Computed values

formula & space group & system & functional & result \\
\hline
cubic ScAgZn2(110) & No. 216 & 6.8 Å film & HSE03 & calculated band gap 0.00 eV \\
monoclinic Na2ScSbTe4 & No. 10 & neutral Na vacancy (site 1 of 2), 32-atom cell, from the pure elements & DFT-r2SCAN & energy of formation 2.19 eV \\
B2 RhAl & Pm-3m & Li substituting for Al, 1 in 16 & PET-MAD-S 1.6 (machine-learned potential) & energy of substitution 0.88 eV \\
tetragonal MgZr4Cu & No. 123 & - & TM & calculated band gap 0.00 eV \\
tetragonal Pd7CuAs2 & No. 139 & - & HSEsol & calculated band gap 0.00 eV \\
LaRuPd2Al4 & R-3m & neutral N interstitial, 32-atom cell, from the pure elements & DFT-PBEsol & energy of formation -1.40 eV \\
trigonal LaSnSbO6(11-20) & No. 149 & 8.0 Å film & DFT-r2SCAN & electron affinity (EA) 4.34 eV \\
hexagonal Y6PdBi2(10-10) & No. 189 & 21.7 Å film & DFT-HSE06 & calculated band gap 0.00 eV \\